Compound	Space group	Functional	Interband ε2 (3 eV)	Interband ε2 (5 eV)
GaIrRuY₂	Imm2, orthorhombic	r2SCAN	17	7.1